Computed values

Calculations on Ga4MgPd3Sr2 in P-4m2 with r2SCAN yield a shortest Pd–Ga bond length of 2.55 Å, a shortest Mg–Ga bond length of 2.67 Å and a shortest Sr–Ga bond length of 3.34 Å. With r2SCAN, we obtain for F5RuSr in C2/c a shortest Ru–F bond length of 1.95 Å and a shortest Sr–F bond length of 2.37 Å. With r2SCAN, we obtain for La3RuSn2 in Pnma a shortest Ru–Sn bond length of 2.75 Å, a shortest La–Ru bond length of 2.87 Å and a shortest La–Sn bond length of 3.21 Å. With r2SCAN, we obtain for Co5Pt in Cm a nearest-neighbour Co–Co distance of 2.41 Å and a shortest Co–Pt bond length of 2.53 Å. Calculations on C30H18O6 in P-1 with r2SCAN+rVV10 yield a shortest C–H bond length of 1.08 Å, a nearest-neighbour C–C distance of 1.36 Å and a shortest C–O bond length of 1.36 Å. Calculations on NiPd9Sn2 in P4/mmm with r2SCAN yield a shortest Ni–Pd bond length of 2.71 Å, a nearest-neighbour Pd–Pd distance of 2.71 Å and a shortest Pd–Sn bond length of 2.81 Å. With r2SCAN, we obtain for LaCu2PuO2S2 in P4mm a shortest Pu–O bond length of 2.31 Å, a shortest La–O bond length of 2.36 Å and a shortest Cu–S bond length of 2.38 Å. With r2SCAN+rVV10, we obtain for Hg2TeTl2 in R-3m a nearest-neighbour Hg–Hg distance of 3.08 Å and a shortest Tl–Te bond length of 3.28 Å. With r2SCAN+rVV10, we obtain for RhClF8 in P-1 a shortest Cl–F bond length of 1.60 Å and a shortest Rh–F bond length of 1.83 Å. With r2SCAN, we obtain for Ga4PdRh3Y2 in P-4m2 a shortest Rh–Ga bond length of 2.43 Å, a shortest Pd–Ga bond length of 2.48 Å and a shortest Y–Ga bond length of 3.19 Å. Calculations on MnSc6O12 in R-3 with r2SCAN+U yield a shortest Mn–O bond length of 1.91 Å and a shortest Sc–O bond length of 2.08 Å. Calculations on As2CaRhRu in I-4m2 with r2SCAN yield a shortest Rh–As bond length of 2.42 Å, a shortest Ru–As bond length of 2.42 Å and a shortest Ca–As bond length of 3.24 Å. With r2SCAN, we obtain for C6MgN6Na4S6 in P-31c a shortest C–N bond length of 1.17 Å, a shortest C–S bond length of 1.63 Å, a shortest Mg–N bond length of 2.15 Å, a shortest Na–N bond length of 2.50 Å and a shortest Na–S bond length of 2.98 Å. With r2SCAN, we obtain for AcNaO8Te2 in I-4 a shortest Te–O bond length of 1.83 Å, a shortest Na–O bond length of 2.58 Å and a shortest Ac–O bond length of 2.59 Å. With r2SCAN, we obtain for Ni8AlAs2 in Immm a shortest Ni–As bond length of 2.36 Å and a shortest Ni–Al bond length of 2.44 Å. Calculations on AgCuY2 in Fm-3m with r2SCAN yield a shortest Y–Ag bond length of 3.07 Å and a shortest Y–Cu bond length of 3.07 Å.